Calculated properties

[ωB97X-V] product adduct in the gas-phase ligand-exchange reaction of MoHCl4 with AlH3 to give MoH2Cl3 and AlH2Cl, spin doublet: length of the additional Mo-Al bond between the two reactants = 2.94 Å, Mayer bond order of the additional Mo–Al bond between the two reactants = 0.33, length of the additional Mo-H bond between the two reactants = 1.77 Å, Mayer bond order of the additional Mo–H bond between the two reactants = 0.57, length of the additional Cl-Al bond between the two reactants = 2.21 Å, Mayer bond order of the additional Cl–Al bond between the two reactants = 0.77